First-principles data

[GGA-PBEsol] LaNiAl4Ge2 [R-3m], (10-10) surface, 5.9 Å film: surface energy = 1.48 J/m2
[GGA-PBEsol] Ti₂ZnN [Cmcm], (001) facet, slab thickness = 8.3 Å: work function = 3.91 eV
[EAM (force field)] TaTiCo4Al10 [C2/m]: volume = 15.1 Å³/atom
[r²SCAN] Co2VGe2 [I4/mmm]: density of states within about 0.4 eV of the Fermi level = 0.882 states/eV per atom, spin polarisation near the Fermi level = 1.54 %, largest spin moment on one atom = 2.296 μB
[r2SCAN+rVV10] reidite (ZrSiO₄), substitutional K on the Zr site (K(Zr)), substitution level 1/4: substitution energy = 13.40 eV
[r²SCAN] ScTe [P6₃/mmc], substitutional N on the Te site (N(Te)) (site 2 of 2), substitution level 1/16 (remark: doubtful): substitution energy = 1.04 eV
[HSE] Zn₃PBrI₂ [Pm], neutral I monovacancy (V(I)) (3-fold site), supercell size: 28 atoms, reference: pure elements: formation energy = 3.03 eV
[HSE] MnRhCoGe [F-43m]: density of states within about 0.4 eV of the Fermi level = 0.292 states/eV per atom, spin polarisation near the Fermi level = 21.29 %, shear modulus (Hill average) = 75.01 GPa, Young's modulus (Hill average) = 194.2 GPa, elastic constant C11 = 222.5 GPa, elastic constant C12 = 125.0 GPa
[HISS] PtGaSi [P4/nmm], (101) facet, slab thickness = 10.1 Å: work function = 4.95 eV
[r²SCAN] RhCo₂Pt [I-4m2]: volume = 13.0 Å³/atom
[HSE06+D3(BJ)] ZrTiS₂Se₂ [P2/m]: computed band gap = 0.45 eV
[r²SCAN] La₄Ti₃O₁₂ [R-3], substitutional Mn on the Ti site (Mn(Ti)) (site 2 of 2), substitution level 1/6 (remark: doubtful: differences from other cells or methods may come from unequal k-meshes, smearings or other settings): largest spin moment on one atom = 2.557 μB
[rev-vdW-DF2] MnNi3 [P63/mmc], (0001) surface, 8.1 Å film: net magnetic moment = 1.32 μB/atom
[GGA-PBEsol] Rh₃Ni [I4/mmm]: elastic constant C12 = 203.6 GPa, elastic constant C13 = 208.0 GPa, elastic constant C33 = 418.3 GPa, elastic constant C44 = 180.4 GPa, largest spin moment on one atom = 0.379 μB, Poisson's ratio (Hill average) = 0.280
[mBEEF] Y₃FeAl₃Sn₂ [P-62m], (10-10) facet, slab thickness = 12.4 Å: work function = 3.40 eV
[r²SCAN] HfZrSn₂S₈ [I-4m2], (100) facet, slab thickness = 4.2 Å: electron affinity = 4.32 eV